bare Ti(0001), ordered monolayer of the amine C10H6F17N (R-NH2 → RNH2*, R = 1H,1H,2H,2H-perfluorodecyl), 3.37 molecules per nm², 1 per cell; rev-vdW-DF2 (remark: not checked against measurements; r2SCAN+rVV10's magnetism here may be an artefact); work function of the bare surface: 4.58 eV
bare Ru(0001) surface, ordered monolayer of the thiol C18H38S (R-SH → RS* + ½ H2, R = octadecyl), 2-molecule cell, 4.54 molecules/nm²; optB88-vdW on rev-vdW-DF2 geometries (remark: not checked against measurements; noisy by about 0.05 eV); work function of the bare surface: 5.32 eV
bare Ni(111) surface, ordered monolayer of the thiol C6H6S (R-SH → RS* + ½ H2, R = phenyl), 1-molecule cell, 3.21 molecules/nm²; optB88-vdW on rev-vdW-DF2 geometries (remark: not checked against measurements; noisy by about 0.05 eV); work function of the bare surface: 5.38 eV
bare Ta(110), ordered monolayer of the phosphonic acid C11H26NO3P (R-PO(OH)2 → RPO3H* + ½ H2, R = 11-aminoundecyl), 4.35 molecules per nm², 1 per cell; optB88-vdW on rev-vdW-DF2 geometries (remark: not checked against measurements; noisy by about 0.05 eV); work function of the bare surface: 4.99 eV
bare W(110), ordered monolayer of the phosphonic acid C18H39O3P (R-PO(OH)2 → RPO3H* + ½ H2, R = octadecyl), 4.72 molecules per nm², 1 per cell; optB88-vdW on rev-vdW-DF2 geometries (remark: not checked against measurements; noisy by about 0.05 eV); work function of the bare surface: 5.07 eV
bare Al(111), ordered monolayer of the thiol C12H23F3S (R-SH → RS* + ½ H2, R = 12,12,12-trifluorododecyl), 4.84 molecules per nm², 1 per cell; rev-vdW-DF2 (remark: not checked against measurements); work function of the bare surface: 4.32 eV
bare NiAl(110), ordered monolayer of the phosphonic acid C8H19O3P (R-PO(OH)2 → RPO3H* + ½ H2, R = octyl), 3.46 molecules per nm², 2 per cell; optB88-vdW on rev-vdW-DF2 geometries (remark: not checked against measurements; noisy by about 0.05 eV); work function of the bare surface: 4.90 eV
bare θ-TaN(0001), ending in Ta, ordered monolayer of the amine C4H11N (R-NH2 → RNH2*, R = butyl), 1-molecule cell, 4.48 molecules/nm²; rev-vdW-DF2 (remark: not checked against measurements); work function of the bare surface: 5.30 eV
bare WC(0001), ending in W, ordered monolayer of the amine C18H39N (R-NH2 → RNH2*, R = octadecyl), 2-molecule cell, 3.9 molecules/nm²; optB88-vdW on rev-vdW-DF2 geometries (remark: not checked against measurements; noisy by about 0.05 eV); work function of the bare surface: 5.10 eV
bare Cu(110), ordered monolayer of the phosphonic acid C12H27O3P (R-PO(OH)2 → RPO3H* + ½ H2, R = dodecyl), 3.72 molecules per nm², 1 per cell; BEEF-vdW on rev-vdW-DF2 geometries (remark: not checked against measurements); work function of the bare surface: 4.66 eV
bare Ir(111) surface, ordered monolayer of the thiol C11H24S (R-SH → RS* + ½ H2, R = undecyl), 1-molecule cell, 3.93 molecules/nm²; BEEF-vdW on rev-vdW-DF2 geometries (remark: not checked against measurements); work function of the bare surface: 5.72 eV
bare TiN(100), ordered monolayer of the phosphonic acid C18H39O3P (R-PO(OH)2 → RPO3H* + ½ H2, R = octadecyl), 3.74 molecules per nm², 1 per cell; optB88-vdW on rev-vdW-DF2 geometries (remark: not checked against measurements; noisy by about 0.05 eV); work function of the bare surface: 3.20 eV